First-principles data

| Compound | Case | Theory | Interatomic distance r(Si-C) for the bond to the departing group [Å] | Modulus of the imaginary frequency ω<sub>i</sub> [cm-1] |
|---|---|---|---|---|
| second transition state in the aqueous cleavage of the Si-C bond of Si(OH)3-CH2Si(OH)3 (a cluster model of SiC or SiCO) by acid hydrolysis with H3O⁺ | 3 further explicit waters, etchant at 1 mol/L, dissociative path; at this point: Si-C breaks and H transfer | B3LYP-D4/C-PCM | 2.859 | 368 |